| formula | space group | system | method | result |
|---|---|---|---|---|
| rhombohedral Y8NSe3S3 | R-3m | neutral yttrium monovacancy (5-fold site), 30 atoms per supercell | r²SCAN+SOC | N(E) within ~0.4 eV of E_F 0.391 states/eV per atom |
| PdAl2 | Fm-3m | Li substituting for Pd, 1 in 8 | PBEsol | N(E) within ~0.4 eV of E_F 0.391 states/eV per atom |
| monoclinic In7As3Sb4 | C2/m | - | rev-vdW-DF2 | N(E) within ~0.4 eV of E_F 0.531 states/eV per atom |
| Yb2Au2Pb | P4/mbm | - | SG4 | N(E) within ~0.4 eV of E_F 0.436 states/eV per atom |
| YIn15P16 | Im-3m | - | PBEsol | N(E) within ~0.4 eV of E_F 0.480 states/eV per atom |
| orthorhombic Ta-Nb-V-Ni compound TaNbV2Ni12 | Fmm2 | - | r²SCAN | N(E) within ~0.4 eV of E_F 0.730 states/eV per atom; mixing energy relative to TaVNi6 and NbVNi6 in the Pmm2 structure -0.017 meV atom⁻¹ |
| cubic iron aluminum silicide (Fe2Al3Si) | Fd-3m | aluminum-site thallium, substitution level 1/12 | HISS | N(E) within ~0.4 eV of E_F 0.258 states/eV per atom |
| trigonal Hf6BGe2 | P31m | hafnium-site tantalum (14-fold site), substitution level 1/18 | HSE06 | N(E) within ~0.4 eV of E_F 0.336 states/eV per atom |
| NbMo11Al4 | I-42m | - | PBEsol | N(E) within ~0.4 eV of E_F 0.412 states/eV per atom |
| monoclinic Ni-Au-Sn compound NiAuSn6 | C2/m | - | HSEsol | N(E) within ~0.4 eV of E_F 0.421 states/eV per atom |
| tetragonal Au-Al compound Au4Al | I4/m | - | WC | N(E) within ~0.4 eV of E_F 0.274 states/eV per atom |
| NiAs-type SnCu | P63/mmc | tin-site scandium, substitution level 1/16 | mBEEF | N(E) within ~0.4 eV of E_F 0.343 states/eV per atom |
| hexagonal Sr-Au-Zn compound SrAu4Zn6 | P-6m2 | neutral zinc monovacancy (11-fold site), 33 atoms per supercell | r²SCAN+D3(BJ)-ATM | N(E) within ~0.4 eV of E_F 0.331 states/eV per atom |
| orthorhombic Sc4AsTe3 | Cmmm | arsenic-site antimony, substitution level 1/4 | PBEsol | N(E) within ~0.4 eV of E_F 0.580 states/eV per atom |
| L12 TiPt3 | Pm-3m | - | TM | N(E) within ~0.4 eV of E_F 0.738 states/eV per atom |
| tetragonal W-Rh-Zn compound W2Rh3Zn | P4/mmm | neutral tungsten antisite on the zinc site, 24 atoms per supercell | r²SCAN+SOC | N(E) within ~0.4 eV of E_F 0.459 states/eV per atom |